{"formula": "NbSn2Se3S3", "sg": "Cm, monoclinic", "xc": "HSE06+D3(BJ)", "atomic volume [A^3/atom]": 22.6}
{"formula": "Hf2NbIr9", "sg": "P-3m1, trigonal", "xc": "AM05", "E_form [eV atom⁻¹]": -0.74}
{"formula": "Mn2SbVO6", "sg": "P2_1/c, monoclinic", "xc": "MACE-MPA-0 (machine-learned potential)", "remark": "not the ground state", "modulus of rigidity (Hill average) [GPa]": 70.59, "Young's modulus E in the Hill approximation [GPa]": 186.1, "Poisson's ratio from the Hill-averaged bulk and shear moduli": 0.318, "polycrystalline longitudinal sound velocity [km s⁻¹]": 6.947, "vt (polycrystal) [km s⁻¹]": 3.589, "elastic-constant Debye temperature TD [K]": 530.4}
{"formula": "Ca2Ge3O8(110)", "sg": "C2/m, monoclinic", "case": "t_film = 10.3 Å", "xc": "r²SCAN+D3(BJ)-ATM", "calculated lowest direct bandgap [eV]": 3.798}
{"formula": "ZnInNO", "sg": "Pca2_1, orthorhombic", "xc": "r2SCAN", "E_form [eV atom⁻¹]": -0.83}
{"formula": "Ti3WZn2", "sg": "P4/mmm, tetragonal", "case": "Au_Zn, substituted fraction x = 1/8", "xc": "SG4", "mean density of states in a window of roughly ±0.4 eV centred on EF [states/eV per atom]": 0.906}
{"formula": "IrNi6Ag", "sg": "Fmmm", "xc": "r2SCAN", "magnetization M [μB per atom]": 0.65}
{"formula": "Sc4AgAl3", "sg": "Pmmm, orthorhombic", "case": "V_Sc (q = 0) (next to 2 Ag and 6 Al), supercell of 32 atoms", "xc": "HSE12s", "mean density of states in a window of roughly ±0.4 eV centred on EF [states/eV per atom]": 0.487}
{"formula": "CaFeIrP2(100)", "sg": "I-4m2, tetragonal", "case": "t_film = 3.9 Å", "xc": "LDA", "remark": "doubtful: the cells may differ in a second way, such as a distortion that only some of them made, so their differences needn't come from the stated change", "magnetization M [μB per atom]": 0.38}
{"formula": "Ba2NiN2", "sg": "I4/mmm", "case": "(001) surface, 18.9 Å film", "xc": "PBEsol", "maximum site-projected spin moment [Bohr magnetons]": 0.942}
{"formula": "Pt4CuAl3", "sg": "C2/m, monoclinic", "case": "Sn_Al (next to 4 Al and 8 Pt), substituted fraction x = 1/12", "xc": "HSE06", "mean density of states in a window of roughly ±0.4 eV centred on EF [states/eV per atom]": 0.206}
{"formula": "CaMg2Zn9(100)", "sg": "C2/m, monoclinic", "case": "t_film = 12.7 Å", "xc": "HSE06", "work function φ [eV]": 4.24}